Calculated properties

According to r²SCAN+rVV10, triclinic Bi2NbO5 (space group P-1, #2) has a formation energy of -2.02 eV per atom.

At the constrained RPA (on r²SCAN's bands without spin) level, orthorhombic LiNb2O5 (space group Cmcm, #63) shows a Hund's coupling J in the frontier d bands by constrained RPA of 0.30 eV, a ratio U/W of the frontier d bands by constrained RPA of 1.25 and a repulsion U in the frontier d bands by constrained RPA of 3.6 eV.

At the r2SCAN level, monoclinic Li2AlV3S8 (space group C2/m, #12) shows a formation energy of -1.20 eV per atom.

According to derived from DFT (r²SCAN), monoclinic Na21CaZr12O35(NO2) (space group Cm, #8) has a band gap of the r2SCAN run from which G0W0 starts of 2.71 eV.

At the r2SCAN level, tetragonal PdCu4 (space group P4_2/m, #84) shows a net magnetic moment of 0.00 μB per atom.

According to r2SCAN, orthorhombic Mg3VO4 (space group Cmmm, #65) has a shear modulus of 126 GPa and a Young's modulus of 304 GPa.

At the r2SCAN level, tetragonal Ti7Mn8Sn5 (space group I-4m2, #119) shows a shear modulus of 45 GPa and a Young's modulus of 117 GPa.

According to r2SCAN, the (10-11) face of rhombohedral Y2Mn3Ga (space group R-3m, #166) has a surface energy of 1.52 J/m².

At the r2SCAN level, trigonal Mn2Co3Ir (space group P3m1, #156) shows a shear modulus of 64 GPa and a Young's modulus of 171 GPa.

According to r²SCAN+U, TiGe2O6 (space group P42/mnm) has a shear modulus of 138 GPa and a Young's modulus of 348 GPa.

According to r2SCAN, orthorhombic Sr3RuO5 (space group Immm, #71) has a density of 5.57 g/cm³, an energy above competing phases of 47 meV/atom, a cohesive energy of 5.32 eV/atom and a states at Fermi level of 0.09 per eV per atom.

At the HSE06 level, trigonal Na2TeI6 (space group P-31c, #163) shows a theoretical band gap of 2.63 eV.

According to r²SCAN+rVV10, tetragonal Sc2OsCd (space group P4/mmm, #123) has a density of 8.59 g/cm³, an energy above competing phases of -52 meV/atom, a cohesive energy of 5.07 eV/atom and a states at Fermi level of 0.47 per eV per atom.

At the r2SCAN level, tetragonal Ir4Si3 (space group I4/mmm, #139) (remark: the magnetic order is undecided) shows a largest atomic moment of 0.28 μB, a magnetisation of 0.00 T, a size of the spin polarisation at Fermi level of 0.00 % and a lead of parallel spins over the best other order of -1 meV per magnetic atom.

According to r2SCAN, the (110) face of orthorhombic CeMnFeB6 (space group Imm2, #44) has a surface energy of 2.33 J/m².

According to r²SCAN+rVV10, monoclinic Ni2ZrS4 (space group P2/m, #10) has a density of 4.63 g/cm³, an energy above competing phases of 62 meV/atom and a cohesive energy of 5.01 eV/atom.

At the PBEsol+DMFT at 600 K with a fixed double counting level, tetragonal Ba2V5As5 (space group I4/m, #87) (double counting: fixed, bands: pbesol, kelvin: 600) shows a magnetic ions' share of the states at the poorer edge of the gap by DMFT, taken as 0 if there is no gap or a wide band sets it of 0.00 %.

At the r2SCAN level, rhombohedral BaGe2NbN5 (space group R3m, #160) shows a volume of 13.4 Å³ per atom.

At the r2SCAN level, monoclinic Al3C (space group P2_1/m, #11) shows a density of 2.79 g/cm³, an energy above competing phases of 64 meV/atom, a cohesive energy of 4.66 eV/atom and a states at Fermi level of 0.17 per eV per atom.

According to r²SCAN+rVV10, rhombohedral Rb7InGe8Te12 (space group R3, #146) has a formation energy of -0.51 eV per atom.

According to r²SCAN+rVV10, orthorhombic HoMnPS (space group Pnma, #62) (remark: 4f moments left out) has a largest atomic moment of 4.04 μB, a magnetisation of 0.00 T and a lead of parallel spins over the best other order of -210 meV per magnetic atom.

According to r²SCAN+U+rVV10, triclinic YBiCoO6 (space group P-1, #2) has a net magnetic moment of 0.00 μB per atom.

According to r²SCAN+rVV10, tetragonal NaBiSn2Te4 (space group P4/mmm, #123) has a density of 6.51 g/cm³, an energy above competing phases of 41 meV/atom, a cohesive energy of 3.00 eV/atom and a states at Fermi level of 0.07 per eV per atom.

At the r2SCAN level, VCoSb (space group F-43m) shows a net magnetic moment of 0.33 μB per atom. In the lab, it shows a saturation moment per atom of 0.06 μB (C1b, annealed at 850 C, weak itinerant ferromagnet, static magnetization).